Compound	System	Method	Remark	⁶⁷Zn quadrupole coupling constant (C_Q) [MHz]
a-GaZnO (Ga:Zn = 1:2)	Zn atom (bonded to 4 O; 2.42 Å from the defect) at an O vacancy holding two H (charge +2; as one H on metal and a hydroxyl; the missing O was bonded to 1 Ga and 3 Zn; nearest metals Zn at 1.7 Å, Zn at 2.0 Å, Zn at 2.9 Å, Ga at 3.0 Å and Zn at 3.1 Å)	LAK on r2SCAN geometries	such values missed their lab check; a learned potential made the glass; includes a lasting rearrangement of the glass	39.9
a-GaZnO (Ga:Zn = 1:5)	Zn atom (bonded to 5 O; 3.78 Å from the defect) at an O vacancy holding two H (charge 0; as two H on metals; the missing O was bonded to 4 Zn; nearest metals Zn at 2.0 Å, Zn at 2.1 Å, Zn at 2.4 Å, Zn at 2.8 Å and Zn at 2.9 Å)	HSE06 on r2SCAN geometries	such values missed their lab check; a learned potential made the glass; includes a lasting rearrangement of the glass	26.1
amorphous In-Zn oxide (In:Zn = 1:5)	Zn atom (bonded to 4 O; 2.36 Å from the defect) at an O vacancy holding two H (charge +2; as one H on metal and a hydroxyl; the missing O was bonded to 2 In and 2 Zn; nearest metals Zn at 1.9 Å, Zn at 1.9 Å, In at 2.6 Å, In at 2.9 Å and Zn at 3.3 Å)	LAK on r2SCAN geometries	such values missed their lab check; a learned potential made the glass; the sign means little, as η is near 1	13.2